Computed values

a single Mo adatom on two layers of pseudomorphic Au on Ru(0001) was studied in PBEsol (remark: not checked against measurements; the added element's arrangement is assumed), where its lowest-barrier direction's hop activation energy equals 0.382 eV.
a platinum adatom on copper (111) was studied in RPBE (remark: the same calculation in r2SCAN+rVV10 missed its lab check on barriers), where its lowest-barrier direction's hop activation energy equals 0.041 eV.
a single Mo adatom on Rh(111) with a quarter monolayer of Cl was studied in r²SCAN+rVV10 (remark: not checked against measurements; the adatom is metastable, as it's lower once it enters or rearranges the surface; it may sink or react before it hops; it has partly or wholly broken a bond of the surface; the slab's magnetism may be an artefact; the added element's arrangement is assumed), where its lowest-barrier direction's hop activation energy equals 0.781 eV.
Within r²SCAN+rVV10, a single Ru adatom on fcc Co(111) (remark: this method missed its lab check on barriers) is found to have a lowest-barrier direction's hop activation energy of 0.036 eV.
an isolated H atom on pristine W2N(001) (tetragonal, prototype β-Mo2N) was studied in rev-vdW-DF2 (remark: the same calculation in r2SCAN+rVV10 missed its lab check on barriers; the surface is metastable, as it has a lower form), where its lowest-barrier direction's hop activation energy equals 0.332 eV.
Within RPBE, a single Ag adatom on one layer of pseudomorphic Ag on W(110) (remark: not checked against measurements; the clean slab's structure differs between functionals; the added element's arrangement is assumed) is found to have a lowest-barrier direction's hop activation energy of 0.163 eV.
a single Cu adatom on two layers of pseudomorphic Ta on Mo(110) was studied in PBEsol (remark: not checked against measurements; the added element's arrangement is assumed), where its lowest-barrier direction's hop activation energy equals 0.307 eV.
Within r²SCAN+rVV10, a single Cu adatom on Ta(110) with Pb in a quarter of its top layer (remark: not checked against measurements; the added element's arrangement is assumed) is found to have a lowest-barrier direction's hop activation energy of 0.873 eV and an E_a for exchange with a surface atom of 0.861 eV.
Within RPBE, Si/TiN(111) (single adatom, 1 ML NH adsorbed at next-layer N sites) (remark: the same calculation in r2SCAN+rVV10 missed its lab check on barriers; an idealized termination) is found to have a lowest-barrier direction's hop activation energy of 0.745 eV.
a lone Sn atom on otherwise adsorbate-free θ-TaN(0001) with Ta as the outermost layer was studied in RPBE (remark: the same calculation in r2SCAN+rVV10 missed its lab check on barriers), where its lowest-barrier direction's hop activation energy equals 0.154 eV.